Simulation summary

| Compound | Symmetry | Case | Method | Remark | a_iso(²⁷Al) [MHz] | b(²⁷Al) = (A∥ − A_iso)/2 [MHz] |
|---|---|---|---|---|---|---|
| wurtzite AlN | P63mc | Ti on Al's site next to Y on Al's site, charge -1, spin 1, about Cs symmetry, nucleus: Al with 4 N at 1.83 to 1.91 Å, 3.17 Å from the atom with the most spin, mean of 2 alike | DD-PBE0 on HSE06 geometries | the isotropic part lacks core polarization | 5.33 | 0.60 |